Simulation summary

formula & space group & method & formation energy [eV/atom] \\
\hline
Ta9W3Fe14 & R3m & r2SCAN & -0.1 \\
Ca$_{2}$Pd$_{2}$O$_{5}$ & Pbam & r2SCAN & -1.7 \\
Ta$_{7}$BiP & C2/m & r2SCAN+rVV10 & -0.3 \\
ordered MnIn$_{0.5}$Ga$_{0.5}$AlTe$_{3}$Se & Pm & r2SCAN+rVV10 & -0.6 \\